Simulation summary

the In3Te(110) surface [P4/mmm] (film thickness 8.3 Å) was studied in r2SCAN+SOC, where its work function φ equals 4.29 eV.
Within hybrid DFT (HSE06), the (010) surface of Sr3Au4Al2 [C2/m] (6.9 Å film) is found to have a density of states within about 0.2 eV of the Fermi energy of 0.414 states/eV per atom.